Pca2_1 ZrO2:Sn with 3.12% Sn on the cation sublattice and 3.12% uncompensated O vacancies on the O sublattice (0 GPa, Zr31SnO62 quasirandom supercell, single configuration, single domain, 1-axis on the long axis, 3-axis on the polarization vector as defined from cubic fluorite) was studied in r2SCAN (remark: not checked against measurements), where its d33 piezoelectric coefficient equals -2.3 pm/V, its d31 piezoelectric coefficient equals -4.4 pm/V, its d32 piezoelectric coefficient equals -4.0 pm/V, its d15 piezoelectric coefficient equals -5.9 pm/V, its d24 piezoelectric coefficient equals 9.1 pm/V and its thin-film piezoelectric coefficient d33,f along c, substrate-clamped equals -4.79 pm/V. Within r2SCAN, BaCu4As2 [No. 166] is found to have an a-axis length of the hexagonal cell of 4.184 Å and a c (hexagonal axes) of 24.735 Å. Within PBEsol ΔSCF on r²SCAN+rVV10 geometries, an O atom (in CH4AlO; bonded to H and Al; accepting an H bond from O) of the adsorbed product of the step O-AlMe2* + H2O → O-AlMe(OH)* + CH4 (earlier: AlMe3 monomer binds at O-H and loses Me as CH4) on (101) surface of α-cristobalite SiO2 with a single-silanol density of 4.9 nm⁻² (0.61 nm⁻² coverage) (remark: not checked against measurements; the product may have lower forms) is found to have an EB(O 1s) − EB(O 1s of O bonded to 2 H in gas-phase H2O) of -2.16 eV. Within ωB97M-V//ωB97X-D3(BJ), gaseous Ru(allyl)2(CO) (name: bis(allyl)(carbonyl)ruthenium) (remark: not checked against measurements) is found to have an ionization energy without geometry relaxation of 7.81 eV, an adiabatic ionization potential of 6.76 eV, an EA_vert of 0.35 eV, an adiabatic electron affinity of 0.80 eV and an anion VDE of 1.16 eV. Within r²SCAN-D4//ωB97X-D3(BJ), the reaction GeI2(g) → GeI(g) + I(g) (remark: not checked against measurements) is found to have a dissociation energy at 0 K of 2.73 eV. Within RPBE on rescaled rev-vdW-DF2 geometries, a single Pt dopant replacing a host atom 5.2 Å under the Mo(111) surface (remark: the same calculation in rev-vdW-DF2 missed its lab check on pure metals) is found to have an E_f(Pt_Mo) with respect to solid Pt and Mo of 0.52 eV. gaseous GeH2(OMe)2 (name: dimethoxygermane) was studied in CCSD(T)//ωB97X-D3(BJ) (remark: not checked against measurements; the ion is at best metastable), where its adiabatic electron affinity equals -0.51 eV and its anion VDE equals 1.65 eV. the gas-phase reaction between MoOCl4 and SiH4 yielding the addition product MoH(SiH3O)Cl4 was studied in r²SCAN-D4 on a saddle from the learned potential OrbMol-v2 (remark: not checked against measurements; DFT didn't confirm this saddle), where its saddle-point electronic energy on the singlet PES relative to the reactant asymptote equals 106.7 kJ mol⁻¹. Within RPBE//rev-vdW-DF2, adsorbed NH2 on the (211) surface of rhodium (surface cell area 1.07 nm²) (remark: the surface itself rearranges; at best metastable in rev-vdW-DF2) is found to have an E_f per adsorbate at 17.8 nm⁻² (average, referenced to NH3(g) and H2(g)) of 1.09 eV. D022 Al3Hf [I4/mmm] (r2SCAN structure) was studied in HSE06, where its Sharvin conductance per unit area through the (001) plane equals 0.465 ×10¹⁵ S/m², its Sharvin conductance per unit area through the (100) plane equals 0.517 ×10¹⁵ S/m², its Sharvin conductance per unit area through the (110) plane equals 0.464 ×10¹⁵ S/m², its Sharvin conductance per unit area through the (101) plane equals 0.511 ×10¹⁵ S/m² and its Sharvin conductance per unit area through the (111) plane equals 0.470 ×10¹⁵ S/m². Within r²SCAN on r²SCAN+rVV10 geometries, a C atom (bonded to O and Mo; one of 6 alike) of gaseous hexacarbonylmolybdenum (Mo(CO)6) (isolated gas-phase molecule) is found to have a ground-state q_Bader(C) of 0.91 e and a Bader charge of C with the core hole (hole charge included) of 0.41 e. Within r²SCAN with semicore states, an O atom (bonded to 1 Ga and 3 Zn at 1.91 to 2.03 Å) in amorphous phase of InGaZnO4 (3 K/ps quench) (undefected host, quenched structure no. 8) (remark: such values missed their lab check; a learned potential made the glass) is found to have a ¹⁷O quadrupole coupling C_Q (eQV_zz/h) of 2.08 MHz. Within DD-RSH-CAM, a Li interstitial (Li_i) in corundum-type gallium(III) oxide is found to have a minimum Li–O interatomic distance in charge state +1 of 1.99 Å. A surface Al atom (bonded to 6 Ru and 4 Al, and to Ta of the adsorbate; level with the adsorbate-free surface's top heavy atom; one of 2 alike) beside reacted TaCl5 (split into Cl4Ta (on Al and Ru) and Cl (on Al and Ru)) on clean RuAl(110) slab (1.00 nm⁻² coverage) was studied in PBEsol ΔSCF on r²SCAN+rVV10 geometries (remark: its lab check passed, but had no case like this; its calibration, in a metal, may not carry over; other products may be lower), where its EB(Al 2p3/2) (EF = 0, calibrated to one experimental line) equals 71.98 eV. hexagonal wurtzite AlN containing yttrium on 16.7% of cation sites, arranged as whole columns along [0001] (no applied stress or strain, modeled with an Al40Y8N48 cell) was studied in r²SCAN+rVV10 (remark: not checked against measurements), where its unit-cell parameter a equals 3.225 Å and its c lattice parameter equals 5.060 Å. Within transition-state theory on ωB97M-V//r²SCAN+rVV10, the reaction EtOH → OEt* + H* (by O-H scission, opening one of the surface's Si-Si bonds; EtOH = ethanol) on Si(100)-(2×1) with two H per dimer, one on each dimer atom (1.18 nm² supercell, gas pressure 10 Pa) (remark: r2SCAN+rVV10 missed its lab check on sticking probabilities) is found to have a log10(net TOF / s⁻¹) at 150 °C, without competing reactions of -10.2, a log10(net TOF / s⁻¹) at 250 °C, without competing reactions of -8.2, a log10(net TOF / s⁻¹) at 350 °C, without competing reactions of -6.8 and a log10(net TOF / s⁻¹) at 450 °C, without competing reactions of -5.8.